First-principles data

## Pt3CuAl2 in P3m1, on the lattice of Ni3CuAl2
HSE06 results
computed VBM–CBM gap: 0.00 eV

## Hf2MoWO10 in Pm, (001) plane strained biaxially by +1%, remaining dimensions unchanged
HSE06@PBE results
computed VBM–CBM gap: 2.61 eV

## Li2Al2SeS3 in Amm2, P1 configuration, 50% heteroatomic pairs
SOGGA11-X results
computed VBM–CBM gap: 3.59 eV

## Pt4Ag2Se3S3 in P3m1
HSE03 results
computed VBM–CBM gap: 0.72 eV

## Sr3Al3Si2SbO14 in P321, (0001)-plane biaxial strain: +1.5%
HSE06 results
computed VBM–CBM gap: 5.87 eV

## Fe3AlInSi3 in P-1, (001)-plane biaxial strain: -1%
evGW0@r2SCAN results
remark: doubtful
computed VBM–CBM gap: 0.85 eV

## C20H16Br2 in P-1, (001)-plane biaxial strain: +1.5%
HISS results
computed VBM–CBM gap: 4.59 eV

## C3H5N3O8 in Cmc2_1, (001)-plane biaxial strain: -1.5%
LDA results
computed VBM–CBM gap: 3.50 eV

## InGa3Te4 in R3m
r2SCAN+D3(BJ) results
computed VBM–CBM gap: 0.45 eV

## YPt2NiGa4 in R-3m
HSE03 results
computed VBM–CBM gap: 0.00 eV

## CsRbPdC2 in P3m1
HSE06 results
computed VBM–CBM gap: 2.56 eV

## InGa3P2As2 in P3m1
HSE06 results
computed VBM–CBM gap: 1.37 eV

## Ca2RhAlO6 in C2/m
PBEsol results
computed VBM–CBM gap: 0.00 eV

## YZr2Rh4Zn in R-3m
TM results
computed VBM–CBM gap: 0.00 eV

## Ta2P in I4/mcm
HSE06 results
computed VBM–CBM gap: 0.00 eV

## Ba2SrZr2TiO9 in P-3m1
HSEsol results
computed VBM–CBM gap: 4.04 eV

## SnSi3Te8 in C2
HSE06 results
computed VBM–CBM gap: 1.52 eV

## OsTlBr6 in R-3m, -1.5% uniaxial strain parallel to [11-20]
r²SCAN results
computed VBM–CBM gap: 0.78 eV

## RbPbTe2 in I4/mcm
LAK results
computed VBM–CBM gap: 0.00 eV

## Nb2PtPd3 in Pmm2
HSE06 results
computed VBM–CBM gap: 0.00 eV

## HfZrN2 in C2/m
LDA results
computed VBM–CBM gap: 0.00 eV

## Hf5TiC2N4 in C2/m, (001)-plane biaxial strain: +0.5%
r²SCAN results
computed VBM–CBM gap: 0.00 eV

## PdTe2 in P-3m1, +1.5% shear strain between [0001] and [1-100]
PBEsol+DMFT results
computed VBM–CBM gap: 0.00 eV
measured: unstrained PdTe2 (C6, P-3m1): band gap = 0 eV (a metal, no gap)

## NbW2MoS8 in P3m1
HSE12 results
computed VBM–CBM gap: 0.00 eV

## Cu2ZnSnS4 in P-42m
HSE06 results
computed VBM–CBM gap: 1.03 eV

## Ca3Nb2O8 in R-3m
PBEsol results
computed VBM–CBM gap: 4.16 eV

## Re2CrMn3 in R-3m
TM results
computed VBM–CBM gap: 0.00 eV

## AsS2 in C2/m, -1% uniaxial strain parallel to [010]
evGW0@PBEsol results
computed VBM–CBM gap: 1.48 eV

## OCl2 in I4_1/amd, at 1 GPa
HSEsol results
computed VBM–CBM gap: 2.96 eV

## LaTaN2O in Fmmm, +0.75% biaxial strain in the (001) plane
PBEsol results
computed VBM–CBM gap: 0.57 eV
measured: unstrained LaTaN2O (phase not stated): optical gap = 2.0 eV (powder, diffuse reflectance onset)

## cubic trivanadium silicide, +0.5% uniaxial strain parallel to [110]
PBEsol results
computed VBM–CBM gap: 0.00 eV
measured: unstrained V3Si (Pm-3n): band gap = 0 eV (a metal, no gap)

## Ge2AlTaO6 in R-3, R-3 order with 100% unlike pairs
HSE06 results
computed VBM–CBM gap: 3.14 eV